Calculated properties

N vacancy with added 2 H near the interface of SiO2 on GaN(1-100), 0.5 Å deep in GaN, measured from interface 1 / TASK (remark: one site in one model; shallow levels aren't counted; the passivant doesn't stay bonded at the defect; the defect moves or rebonds away from this site; includes a wider rearrangement of the stack) / q(EF = E_VBM), GaN 3 e
vacant O site near the boundary between Al2O3 and GaN(0001), 0.8 Å into amorphous Al2O3 from interface 1 (Ga face, (0001), of GaN) / hybrid DFT (HSE06) (remark: one site in one model; shallow levels aren't counted; a lower structure may be missing) / q(EF = E_VBM), GaN 2 e / stable defect charge state at EF = EC of GaN 0.00 e